Relaxed structures from a DFT study of Cu(P(CH3)3)Cp adsorbed on Al-terminated θ-CuAl2(001) precovered with 2.7 CH3CH(CH2)CH3 per nm²

They can include metastable forms and reference structures, such as a clean host or a free molecule. Learned potentials proposed many of the starting structures, and made any amorphous part.

A slab (Al80C28Cu31H59P), relaxed in rev-vdW-DF2 with the first 60 atoms held:
199
Lattice="13.5152 0 0 0 13.5152 0 0 0 32.5" pbc="T T F"
Al 2.275 0.068 6
Al 5.474 0.428 6
Al 13.447 2.275 6
Al 3.131 2.635 6
Al 7.681 2.771 6
Al 10.88 3.131 6
Al 5.338 4.978 6
Al 8.537 5.338 6
Al 13.087 5.474 6
Al 2.771 5.834 6
Al 10.744 7.681 6
Al 0.428 8.041 6
Al 4.978 8.177 6
Al 8.177 8.537 6
Al 2.635 10.384 6
Al 5.834 10.744 6
Al 10.384 10.88 6
Al 0.068 11.24 6
Al 8.041 13.087 6
Al 11.24 13.447 6
Cu 0 0 7.218
Cu 9.461 1.352 7.218
Cu 5.406 2.703 7.218
Cu 1.352 4.055 7.218
Cu 10.812 5.406 7.218
Cu 6.758 6.758 7.218
Cu 2.703 8.109 7.218
Cu 12.164 9.461 7.218
Cu 8.109 10.812 7.218
Cu 4.055 12.164 7.218
Al 3.987 0.924 8.435
Al 7.186 1.284 8.435
Al 11.736 1.419 8.435
Al 1.419 1.779 8.435
Al 9.393 3.627 8.435
Al 12.591 3.987 8.435
Al 3.627 4.122 8.435
Al 6.826 4.482 8.435
Al 1.284 6.33 8.435
Al 4.482 6.69 8.435
Al 9.033 6.826 8.435
Al 12.232 7.186 8.435
Al 6.69 9.033 8.435
Al 9.889 9.393 8.435
Al 0.924 9.529 8.435
Al 4.122 9.889 8.435
Al 12.096 11.736 8.435
Al 1.779 12.096 8.435
Al 6.33 12.232 8.435
Al 9.529 12.591 8.435
Cu 0 0 9.653
Cu 9.461 1.352 9.653
Cu 5.406 2.703 9.653
Cu 1.352 4.055 9.653
Cu 10.812 5.406 9.653
Cu 6.758 6.758 9.653
Cu 2.703 8.109 9.653
Cu 12.164 9.461 9.653
Cu 8.109 10.812 9.653
Cu 4.055 12.164 9.653
Al 5.504 0.438 10.776
Al 13.424 2.304 10.771
Al 3.124 2.616 10.839
Al 10.901 3.143 10.779
Al 5.325 5.004 10.774
Al 8.533 5.32 10.844
Al 2.799 5.851 10.769
Al 10.73 7.705 10.785
Al 0.43 8.026 10.847
Al 8.207 8.546 10.768
Al 2.623 10.412 10.789
Al 5.835 10.731 10.848
Al 0.1 11.248 10.758
Al 8.029 13.111 10.786
Al 11.235 13.428 10.836
Al 2.263 0.032 10.891
Al 7.67 2.731 10.903
Al 13.079 5.442 10.896
Al 4.968 8.145 10.889
Al 10.375 10.84 10.892
Cu 0.016 0.013 12.134
Cu 5.423 2.715 12.148
Cu 1.35 4.074 12.138
Cu 10.836 5.419 12.148
Cu 6.745 6.771 12.143
Cu 2.721 8.135 12.148
Cu 12.156 9.466 12.133
Cu 4.045 12.186 12.148
Cu 9.448 1.364 12.152
Cu 8.136 10.823 12.155
Al 11.823 1.702 12.985
Al 3.727 4.431 12.967
Al 9.121 7.116 12.987
Al 1 9.836 12.988
Al 12.111 11.76 13.045
Al 6.421 12.524 12.986
Al 3.958 0.975 13.052
Al 1.434 1.812 13.061
Al 9.388 3.668 13.069
Al 6.866 4.511 13.072
Al 1.307 6.363 13.083
Al 12.301 7.207 13.061
Al 6.705 9.062 13.068
Al 4.186 9.925 13.066
Al 9.603 12.61 13.059
Al 7.263 1.569 13.6
Al 12.715 4.253 13.572
Al 4.571 7.027 13.592
Al 10 9.678 13.59
Al 1.861 12.391 13.586
H 2.447 8.626 15.355
H 12.872 13.147 15.382
H 5.184 3.224 15.528
H 1.662 3.282 15.462
H 4.949 0.661 15.571
C 7.612 1.722 15.595
C 12.708 4.58 15.568
C 4.743 7.032 15.607
C 10.435 9.762 15.575
H 8.351 11.719 15.568
C 2.09 12.582 15.587
H 8.312 2.564 15.746
H 11.958 5.38 15.724
H 1.036 5.706 15.691
H 7.625 9.265 15.658
H 11.306 10.435 15.686
H 2.35 0.111 15.844
H 8.198 0.806 15.803
H 5.817 6.826 15.789
H 10.818 8.741 15.773
H 2.999 11.985 15.8
H 4.206 6.12 15.939
H 12.274 3.67 16.028
H 4.787 9.134 16.106
H 0.615 11.106 16.165
C 0.496 4.94 16.296
C 1.425 3.734 16.442
C 2.774 8.426 16.389
C 13.252 13.055 16.414
C 5.494 0.655 16.536
C 5.714 3.16 16.496
C 4.288 8.214 16.474
C 8.907 11.569 16.512
C 0.943 12.115 16.495
H 9.755 12.273 16.522
C 6.465 1.833 16.615
H 6.399 4.021 16.561
C 8.185 9.165 16.608
C 9.379 10.119 16.632
H 6.014 13.202 16.608
H 0.018 0.555 16.747
H 2.242 7.524 16.737
H 8.499 8.113 16.699
H 2.379 4.014 16.917
H 2.447 9.271 17.015
H 0.951 2.956 17.065
H 12.423 12.708 17.051
H 4.735 0.702 17.333
H 4.96 3.267 17.293
H 8.229 11.841 17.338
H 7.479 9.388 17.423
H 6.922 1.807 17.625
H 13.134 6.484 17.572
H 9.857 10.016 17.628
C 0.219 5.565 17.668
C 4.7 8.009 17.938
H 5.784 7.848 18.031
H 2.27 11.324 18.047
C 1.409 12.003 17.953
H 1.154 5.82 18.195
H 13.174 4.861 18.305
H 1.722 12.992 18.329
H 4.196 7.12 18.354
H 4.426 8.878 18.56
H 0.602 11.633 18.606
H 2.061 7.922 19.736
H 0.308 8.194 19.865
H 1.435 9.591 19.919
C 1.29 8.541 20.215
H 1.541 3.969 21.021
H 12.496 4.572 21.637
C 1.173 4.271 21.999
P 1.399 8.341 22.037
H 3.822 8.492 21.958
H 3.086 10.129 21.977
H 0.472 10.614 22.189
C 13.339 4.59 22.323
H 12.724 9.349 22.344
C 3.027 9.111 22.394
C 0.232 9.631 22.625
Cu 1.087 6.38 22.74
C 1.958 4.414 23.182
H 3.024 4.224 23.269
H 3.183 9.154 23.48
C 13.284 4.931 23.708
H 0.281 9.697 23.719
C 1.09 4.822 24.241
H 12.39 5.2 24.266
H 1.377 4.986 25.276

A slab (Al80C20Cu30H45), relaxed in rev-vdW-DF2 with the first 60 atoms held:
175
Lattice="13.5152 0 0 0 13.5152 0 0 0 30" pbc="T T F"
Al 2.275 0.068 6
Al 5.474 0.428 6
Al 13.447 2.275 6
Al 3.131 2.635 6
Al 7.681 2.771 6
Al 10.88 3.131 6
Al 5.338 4.978 6
Al 8.537 5.338 6
Al 13.087 5.474 6
Al 2.771 5.834 6
Al 10.744 7.681 6
Al 0.428 8.041 6
Al 4.978 8.177 6
Al 8.177 8.537 6
Al 2.635 10.384 6
Al 5.834 10.744 6
Al 10.384 10.88 6
Al 0.068 11.24 6
Al 8.041 13.087 6
Al 11.24 13.447 6
Cu 0 0 7.218
Cu 9.461 1.352 7.218
Cu 5.406 2.703 7.218
Cu 1.352 4.055 7.218
Cu 10.812 5.406 7.218
Cu 6.758 6.758 7.218
Cu 2.703 8.109 7.218
Cu 12.164 9.461 7.218
Cu 8.109 10.812 7.218
Cu 4.055 12.164 7.218
Al 3.987 0.924 8.435
Al 7.186 1.284 8.435
Al 11.736 1.419 8.435
Al 1.419 1.779 8.435
Al 9.393 3.627 8.435
Al 12.591 3.987 8.435
Al 3.627 4.122 8.435
Al 6.826 4.482 8.435
Al 1.284 6.33 8.435
Al 4.482 6.69 8.435
Al 9.033 6.826 8.435
Al 12.232 7.186 8.435
Al 6.69 9.033 8.435
Al 9.889 9.393 8.435
Al 0.924 9.529 8.435
Al 4.122 9.889 8.435
Al 12.096 11.736 8.435
Al 1.779 12.096 8.435
Al 6.33 12.232 8.435
Al 9.529 12.591 8.435
Cu 0 0 9.653
Cu 9.461 1.352 9.653
Cu 5.406 2.703 9.653
Cu 1.352 4.055 9.653
Cu 10.812 5.406 9.653
Cu 6.758 6.758 9.653
Cu 2.703 8.109 9.653
Cu 12.164 9.461 9.653
Cu 8.109 10.812 9.653
Cu 4.055 12.164 9.653
Al 2.292 0.089 10.795
Al 13.46 2.303 10.819
Al 3.134 2.619 10.806
Al 7.69 2.808 10.803
Al 10.919 3.158 10.794
Al 5.333 5 10.798
Al 8.543 5.342 10.828
Al 2.796 5.844 10.824
Al 0.393 7.974 10.768
Al 2.638 10.384 10.819
Al 5.822 10.66 10.774
Al 10.393 10.925 10.773
Al 0.099 11.237 10.798
Al 7.977 13.109 10.773
Al 11.245 13.471 10.836
Al 5.408 0.442 10.906
Al 13.072 5.433 10.877
Al 10.764 7.676 10.878
Al 4.977 8.116 10.86
Al 8.157 8.533 10.868
Cu 0 0.029 12.129
Cu 9.49 1.372 12.117
Cu 5.388 2.667 12.149
Cu 1.363 4.071 12.145
Cu 2.722 8.095 12.116
Cu 12.175 9.464 12.107
Cu 8.084 10.787 12.1
Cu 4.05 12.166 12.139
Cu 10.889 5.444 12.21
Cu 6.718 6.779 12.2
Al 1.643 1.723 13
Al 11.828 1.7 12.982
Al 3.723 4.312 12.965
Al 1.093 6.44 12.998
Al 9.893 9.41 13.041
Al 0.946 9.559 13.023
Al 4.341 9.833 12.979
Al 6.364 12.254 13.031
Al 7.222 1.24 13.055
Al 9.377 3.662 13.09
Al 6.848 4.458 13.094
Al 9.056 6.884 13.055
Al 12.026 11.777 13.053
Al 1.762 12.056 13.069
Al 9.515 12.584 13.068
Al 4.161 0.831 13.54
Al 6.979 8.96 13.546
Al 12.762 4.283 13.566
Al 4.534 7.031 13.551
Al 12.046 7.405 13.591
H 13.184 10.072 15.208
H 1.863 3.395 15.333
H 3.313 5.928 15.448
C 4.538 0.665 15.522
C 4.21 6.581 15.505
H 2.886 9.081 15.494
C 7.083 9.402 15.512
H 7.379 10.471 15.506
H 4.367 12.015 15.465
C 12.711 4.207 15.587
H 7.8 6.69 15.584
C 11.867 7.598 15.602
H 2.037 13.023 15.578
H 5.618 0.851 15.666
H 12.431 3.164 15.831
H 5.041 5.894 15.758
H 6.029 9.402 15.846
H 10.818 9.482 15.831
H 11.834 4.82 15.865
H 11.033 6.923 15.877
H 4.014 1.498 16.029
H 0.831 5.554 16.046
H 12.776 7.121 16.013
H 9.004 8.806 16.237
C 12.881 9.863 16.248
C 4.143 12.841 16.174
H 1.864 7.852 16.276
C 11.663 8.945 16.314
C 1.515 3.546 16.369
C 0.411 4.604 16.44
C 2.772 8.468 16.405
C 7.952 8.66 16.536
C 2.643 12.795 16.475
C 7.702 7.152 16.583
C 3.987 7.579 16.649
H 1.143 2.576 16.741
H 4.871 8.233 16.733
H 12.679 10.832 16.731
H 0.226 9.403 16.758
H 2.331 11.807 16.849
H 2.39 3.829 16.977
H 6.689 6.926 16.95
H 2.381 0.037 17.234
H 6.03 12.535 17.231
H 8.418 6.652 17.254
H 2.599 9.152 17.251
C 4.951 12.566 17.447
C 11.305 8.714 17.789
C 0.001 4.84 17.899
H 10.451 8.031 17.897
C 7.762 9.274 17.93
H 8.027 10.342 17.934
H 4.67 11.6 17.899
H 12.751 5.626 17.977
H 2.949 6.185 17.963
C 3.837 6.838 17.985
H 4.713 6.205 18.194
H 6.708 9.191 18.242
H 4.778 13.357 18.195
H 13.095 3.916 18.328
H 12.163 8.259 18.312
H 11.059 9.659 18.301
H 0.863 5.137 18.519
H 8.377 8.767 18.69
H 3.717 7.543 18.823
